{"compound": "CaF2-type NiSi₂", "system": "(311) slab, t_film = 19.5 Å", "method": "MACE-MPA-0 (machine-learned potential)", "surface energy [J/m2]": 1.36}